r2SCAN+rVV10 gives hexagonal FeSn(0001) on rhombohedral Bi(0001) a work of separation of 1.26 J/m², a shortest distance across of 2.84 Å and a contact potential of 0.685 eV.
r2SCAN+rVV10 predicts that Cr(110) deposited on TaN-terminated TaN(0001) (ε-TaN type) has a work of separation of 3.56 J/m², a work of adhesion (at most twice the metal's surface energy) of 3.56 J/m², a contact angle of 82.2 degrees and a spacing of 1.74 Å.
r2SCAN+rVV10 predicts that trigonal PtSe$_2$(0001) on orthorhombic Cu$_2$MgSiS$_4$(010) (remark: this method failed a lab check: work of separation) has a work of separation of 0.399 J/m².
r2SCAN+rVV10 gives cubic LaPt$_2$(100) on cubic Co(100) a work of separation of 3.04 J/m², a shortest distance across of 2.49 Å and a contact potential of -0.500 eV.
r2SCAN+rVV10 gives orthorhombic CoGe$_2$(111) on tetragonal CuBSe$_2$(101) (remark: this method failed a lab check: work of separation) a work of separation of 1.23 J/m².
r2SCAN+rVV10 gives hexagonal LaCu$_2$(0001) on W(110) (Im-3m) a work of separation of 3.98 J/m², a shortest distance across of 2.52 Å and a contact potential of -0.637 eV.
r2SCAN+rVV10 predicts that Pbca HfO2(010) on P-421m BaSe3(001) has a work of separation of 1.19 J/m², a shortest distance across of 2.69 Å and an interface dipole of 0.189 eV.
r2SCAN+rVV10 predicts that monoclinic Y$_2$S$_3$(10-1) on cubic CdTe(110) has a work of separation of 0.429 J/m², a shortest distance across of 2.50 Å and an interface dipole of -0.173 eV.